the aqueous cleavage of the Si-O bond of Si(CH3)3-OSi(OH)3 (a cluster model of a silylated oxide or low-k film) by two HF, 3 further explicit waters, etchant at 1 mol/L, its parts already together, direct path with no adduct by LC-ωPBE-D3(BJ)/SMD//B3LYP-D4 (remark: this method missed its lab check; the change with temperature is unreliable) -> log10 of the Eyring rate per bond in s⁻¹ (80 °C, 1 mol/L of preassociated etchant) -2.9
chlorine–xenon neutral-atom pair in isolation, lowest-energy spin-unrestricted solution found by scalar-relativistic r2SCAN -> net number of unpaired spins (1.3 Å apart) 1, net number of unpaired spins (1.4 Å apart) 1, net number of unpaired spins (1.5 Å apart) 1, net number of unpaired spins (1.6 Å apart) 1, net number of unpaired spins (1.8 Å apart) 1, net number of unpaired spins (2 Å apart) 1